SevenNet-0+D3(BJ) (machine-learned potential) gives a sheet of PbSiAs₂ (R3m) (1-layer) an E_form of 0.14 eV per atom.
GGA-PBE gives the MnS₂ (001) surface (Pa3̄) (t_film = 5.5 Å) a nearest-neighbor distance averaged over all atoms of 2.247 angstrom, a vertical distance between the film's topmost and bottommost nuclei of 4.349 angstrom and a shortest nearest-neighbor distance of 2.237 angstrom.
r2SCAN+rVV10 predicts that a sheet of AsP has an EA of 3.97 eV.
LDA predicts that Cu substituting for Ni (site 1 of 2) in CoNi3Si8 (Pmmm) (1 in 6) (remark: doubtful: it includes the strain energy of another functional's geometry) has a substitution energy E_sub of 2.09 eV.
GGA-PBE predicts that the (100) surface of ZrCoH3 (Cmcm) (3.5 Å film) has a vertical distance between the film's topmost and bottommost nuclei of 2.228 angstrom and a shortest nearest-neighbor distance of 1.646 angstrom.
GGA-PBE gives the SnSi₄C₂Ge₃ (010) surface (Cm) (t_film = 5.5 Å) an electronic density of states near the Fermi level (within about 0.2 eV) of 0.366 states/eV per atom.
GGA-PBE predicts that Y₂AlPbSi₂ (P1̄) has an electronic density of states near the Fermi level (within about 0.4 eV) of 0.431 states/eV per atom.
PBE+D3 predicts that the (311) surface of δ′-LiAl3 (Pm-3m) (12.1 Å film) has a computed band gap of 0.00 eV.
GGA-PBEsol gives the Fe (001) surface (Fm3̄m) (t_film = 3.4 Å) (remark: doubtful) a surface energy per unit area of 2.84 J/m^2. Experimentally, Fe (Im-3m) has a mean surface energy of 2.1 J/m² (generally measured just below the melting point).
GGA-PBE gives the (100) surface of TaV (P21/m) (11.0 Å film) an electronic density of states near the Fermi level (within about 0.2 eV) of 1.584 states/eV per atom.
GGA-PBEsol predicts that the ordered In₀.₈Al₀.₂Sb (112̄0) surface (R3m) (t_film = 6.8 Å) has an EA of 4.57 eV.
r²SCAN gives the Nᵢ× defect in Th₃Al₂ (P4/mbm) (supercell size: 30 atoms) a maximum host-atom displacement of 0.331 angstrom.
optB86b-vdW gives the ordered Mg₀.₅Zn₀.₅O (112̄0) surface (P3m1) (t_film = 6.5 Å) an EA of 3.70 eV.
LDA predicts that LaYO₃ (P3̄m1) has an E_form of -3.77 eV per atom.
r²SCAN gives Sr₂S₃ (I4₁md) a theoretical density of 3.571 g/cm3, a nearest-neighbor distance averaged over all atoms of 2.621 angstrom, a cell length a of 5.755 angstrom, a lattice parameter c of 15.24 angstrom and a mean interatomic distance between strontium and its 5 nearest neighbouring atoms of 3.019 angstrom.
GGA-PBE gives the Sb_{Sn} defect in CdZnSnO₄ (Pmma) (1 out of 4) a cell length a of 6.285 angstrom, a b-axis lattice constant of 3.313 angstrom, a lattice parameter c of 9.130 angstrom, an average distance from the impurity site to the 6 nearest atoms of 2.085 angstrom and a volume change per atom of 1.093 %.
GGA-PBEsol gives the Si_{N} defect (next to 4 Ga) in Ga₂AlN₂As (P3m1) (1 out of 8) an electronic density of states near the Fermi level (within about 0.4 eV) of 0.115 states/eV per atom.
GGA-PBE predicts that the V_{Sn}× defect in SnSi₂O₆ (C2) (36-atom cell, chemical potentials of the pure elements) (remark: doubtful: it includes the strain energy of another functional's geometry) has an energy of formation of 11.41 eV.
GGA-PBEsol gives the Al (110) surface (t_film = 17.0 Å) a computed band gap of 0.00 eV. In experiments on bulk Al (Fm-3m), the band gap is 0 eV (a metal, no gap).
LAK gives InGaAlAs₃ (Pmm2) a computed widest gap in the density of states around E_F of 1.434 eV and a computed E_LUMO − E_HOMO of 1.434 eV.
PET-MAD-S 1.6 (machine-learned potential) predicts that La₃Ag₄Sn₄ (Immm) has a volume of 25.3 Å³/atom.
PET-OMAD-S (machine-learned potential) predicts that NbW₂Si₆ (C2/m) has an E_form of -0.48 eV per atom.
PET-MAD-S 1.6 (machine-learned potential) gives ordered AlP₀.₇₅As₀.₂₅ (Cm) an E_form of -0.70 eV per atom.
r²SCAN gives the (010) surface of TiO2 (Pnma) (9.2 Å film) an EA of 4.13 eV. In the lab, TiO2 (rutile, P42/mnm) shows an electron affinity of 3.9 eV (approximate).
TPSS gives Mo₃ReS₈ (Pmm2) an electronic density of states near the Fermi level (within about 0.4 eV) of 0.274 states/eV per atom.
PBEsol+D3(BJ) predicts that the AgCu₂ (101̄0) surface (P3̄m1) (t_film = 11.7 Å) has a vacuum work function of 4.62 eV.
GGA-PBEsol gives V3Sb2 (R-3m) a volume of 17.3 Å³/atom.
LDA gives ordered In₀.₅Ga₀.₅Se (P3m1) a computed band gap of 0.29 eV.
GGA-PBEsol predicts that the TiVO₄ (010) surface (Cmmm) (t_film = 13.0 Å) has an electronic density of states near the Fermi level (within about 0.2 eV) of 0.373 states/eV per atom, a DOS spin polarization near E_F of 99.64 % and a largest on-site spin moment of 0.799 μ_B.
GGA-PBEsol predicts that In₂O₃ (C2/c) has a cell length a of 10.08 angstrom, a b-axis lattice constant of 6.579 angstrom, a lattice parameter c of 5.893 angstrom, a theoretical density of 5.249 g/cm3, a nearest-neighbor distance averaged over all atoms of 2.087 angstrom and a conventional unit cell angle β of 116.0 °. Measurements on In2O3 (bcc, Ia-3) find a density of 7.18 g/cm³.
GGA-PBEsol predicts that Mo₂GaC MAX phase (biaxially strained by +1.2% in the ordered crystal's own (0001) plane) has a cell length a of 3.068 angstrom and a lattice parameter c of 12.91 angstrom. In experiments on unstrained Mo2GaC (MAX phase, P63/mmc), a = 3.01, c = 13.18 Å.
LDA gives the AgCuNiSn (110) surface (F4̄3m) (t_film = 8.9 Å) an electronic density of states near the Fermi level (within about 0.2 eV) of 0.459 states/eV per atom.